r²SCAN with semicore states gives an O atom (bonded to 1 In, 1 Ga and 2 Zn at 1.86 to 2.23 Å) in a-InGaZnO4 obtained at a quenching rate of 3 K ps⁻¹ (defect-free, quenched sample 2) (remark: such values missed their lab check; a learned potential made the glass) a ¹⁷O quadrupole coupling constant (C_Q) of 3.20 MHz.